First-principles data

BEEF-vdW on rescaled rev-vdW-DF2 geometries predicts that the Si-terminated ZrSi$_2$(021) surface with one Si atom at 5.6 Å depth replaced by O (axes c < a < b) (remark: the same calculation in rev-vdW-DF2 missed its lab check on pure metals) has an O_Si defect formation energy with chemical potentials from gas-phase H$_2$O minus H$_2$ for O and the elemental solid for Si of 1.38 eV. G0W0@r2SCAN + r2SCAN relaxation energies gives $\mathrm{Ag_{Pb}}$ in orthorhombic lead(II) zirconate [Pbam, No. 55] (on the 4h site with 8 O neighbours at a mean 2.73 Å) (remark: less sure for a partly filled d or f shell; a charge may not be stable; the host's gap is unsure; not converged with the cell's size; not checked against measurements) a (-/3-) charge transition level above the VBM of 3.80 eV. r2SCAN ΔSCF predicts that a random atom in In-Ga-Zn oxide (amorphous, 1:1:4 metal atomic ratio) (defect-free) (remark: not checked against measurements; a learned potential made the glass) has a ΔE$_B$(Ga 2p) relative to the Ga average in the defect-free film (mean of 8 sites) of 0.04 eV, a ΔBE(Ga 2p) relative to the Ga mean in the defect-free film (min of 8 sites) of -0.23 eV, a Ga 2p binding energy minus its mean over Ga atoms in the defect-free film, highest of 8 sites of 0.45 eV, a 1σ scatter in ΔE$_B$(Ga 2p) over 8 sites of 0.22 eV, a ΔE$_B$(In 3d) relative to the In average in the defect-free film (mean of 8 sites) of -0.01 eV and a ΔBE(In 3d) relative to the In mean in the defect-free film (min of 8 sites) of -0.31 eV. DFT-r2SCAN predicts that a Zn atom (bonded to 4 O; 3.31 Å from the defect) at an O vacancy holding one H (charge -1; as H on metal; the missing O was bonded to 2 In, 1 Ga and 1 Zn; nearest metals In at 2.1 Å, Ga at 2.1 Å, Zn at 2.2 Å, In at 2.3 Å and Zn at 3.3 Å) in InGaZnO$_4$ with an amorphous structure (remark: such values missed their lab check; a learned potential made the glass; it may ionize in a larger cell; metals trap two of the electrons, and in HSE06 such forms are almost never as stable as charge +1; the sign means little, as η is near 1) has a ⁶⁷Zn NMR quadrupolar coupling parameter C_Q of 17.5 MHz and a η$_Q$ of 0.99. rev-vdW-DF2 predicts that the N_Al defect 4.3 Å beneath the Al/Rh-terminated (110) surface of RhAl (N relaxes off the site) (remark: this method missed its lab check on pure metals) has a ΔE$_{sub}$ (N from NH$_3$(g) − 3/2 H$_2$(g), Al to Al(s)) of 5.68 eV. DFT (LDA) gives perovskite-type CaTiO$_3$ with 1 Ti atom and 2 O atoms removed from a cell of 8 formula units (lowest arrangement found, stress-free, space group P1) (remark: not checked against measurements) a calculated band-gap energy of 2.15 eV. r2SCAN+rVV10//rev-vdW-DF2 gives the reaction ring-C6* → chain-C6* on Si-terminated C54-TiSi2(111) (chain-C6: a chain of bare carbon atoms, ring-C6: a ring of bare carbon atoms) (remark: the same calculation in rev-vdW-DF2 missed its lab check; the surface itself rearranges) a forward activation barrier from the adsorbed reactant of 1.14 eV. ωB97X-D3(BJ) predicts that gaseous Pd(acac) (name: (acetylacetonato)palladium) has a zero-point vibrational energy (ZPVE) of 3.074 eV. r2SCAN with spin–orbit coupling predicts that orthorhombic CoYGe$_2$ [Cmcm, No. 63] (r2SCAN structure, axes c < a < b) has a ρ₀λ product along a (constant mean free path approximation) of 11.6 ×10⁻¹⁶ Ω m², a (ρ₀λ)_b, constant mean free path of 37.1 ×10⁻¹⁶ Ω m², a ρλ along the c axis at constant λ of 9.39 ×10⁻¹⁶ Ω m² and a resistivity-mean free path product ρλ in the constant-λ approximation (from the orientationally averaged conductivity) of 13.7 ×10⁻¹⁶ Ω m². one-shot HSE06 on r2SCAN+rVV10 orbitals and geometries gives a free-standing (111) film of 3 cation layers cut from polar orthorhombic (Pca21) ZrO2 (polar axis c, with 1 × (OH⁻ added on the positive face and H⁺ added on the negative face) per 46 Å² cell) (remark: this method missed its lab check; sensitive to the arrangement of H; the k-mesh can miss a band edge) a bulk-referenced IP on the positive side of the polarization of 7.66 eV and a bulk-referenced ionization potential of the negatively polarized surface of 7.32 eV. DFT-r2SCAN predicts that the ($\mathrm{C_{N}}$–$\mathrm{Ge_{Al}}$) defect complex in aluminium nitride (in its lowest form at each charge) (remark: not checked against measurements) has a relaxation volume for q = +1, E$_F$ at the VBM of 4.4 Å3, a ΔV$_{rel}$ (q = +1, E$_F$ = E$_C$) of 11.1 Å3, a strain derivative of the defect formation energy, dE_f/dε, for biaxial tension in the (001) plane, q = +1, E$_F$ at the VBM of -31 meV/%, a lowest slope of formation energy vs. tensile strain among defect orientations, uniaxial stress along [100], charge +1, Fermi level at the valence band maximum of -14 meV/% and a strain coefficient of the formation energy (tension positive) for uniaxial loading along [100] with free lateral relaxation, most positive over orientations, charge +1, Fermi level at E$_V$ of -9 meV/%. scalar-relativistic r2SCAN predicts that the As–Nb pair (neutral atoms, isolated) (lowest electronic state found, spin-unrestricted) has a total spin squared ⟨S²⟩ at an interatomic distance of 1.3 Å of 6.01, a total spin squared ⟨S²⟩ at an interatomic distance of 1.4 Å of 6.01, a total spin squared ⟨S²⟩ at an interatomic distance of 1.5 Å of 6.02, a total spin squared ⟨S²⟩ at an interatomic distance of 1.6 Å of 2.01, a total spin squared ⟨S²⟩ at an interatomic distance of 1.8 Å of 2.02 and a total spin squared ⟨S²⟩ at an interatomic distance of 2 Å of 2.05. ωB97M-V//ωB97X-D3(BJ) gives the gas-phase reaction MoCl5 + Si(CH3)(OSiH3)3 → Mo(CH3)Cl4 + SiCl(OSiH3)3 (second reactant: a molecular model of a methyl; surface modeled: a low-k organosilicate) (remark: not checked against measurements) a ΔH‡ (298 K, doublet path, vs. separated reactants) of 133.9 kJ mol⁻¹. r2SCAN on HSE06 geometries predicts that the ($\mathrm{N_{O}}$–$\mathrm{V_{Al}}$) defect complex in sapphire (aluminum(III) oxide) (charge -1, spin 1/2, about C1 symmetry) has a total spin population on the Al atoms of 0.01 electrons, a total spin population on the N atoms of 0.82 electrons and a total spin population on the O atoms of 0.17 electrons. transition-state theory on RPBE//r2SCAN+rVV10 predicts that the reaction S (adatom) + Si (top layer) → S (top layer) + Si (adatom) (an adatom's exchange into the top layer) on clean Si(001)-2x1 with its in-plane lattice constant changed by −3.0% (2.22 nm² cell) (remark: not checked against measurements) has a log10 of the rate constant in s⁻¹ at 400 °C of 2.1, a log10 of the rate constant in s⁻¹ at 600 °C of 4.6, a log10 of the rate constant in s⁻¹ at 800 °C of 6.2 and a log10 of the rate constant in s⁻¹ at 1000 °C of 7.2. ωB97M-V//ωB97X-D3(BJ) predicts that gaseous GeF2Br (name: bromodifluorogermyl radical) has a Br 4p character of the excess-electron orbital in the relaxed anion of 36 %, a Ge 4s character of the excess-electron orbital in the relaxed anion of 27 %, a Ge 4p character of the excess-electron orbital in the relaxed anion of 20 %, a F 2p character of the excess-electron orbital in the relaxed anion of 14 % and a root-mean-square radius of the excess electron's orbital at the optimized anion geometry of 2.0 Å.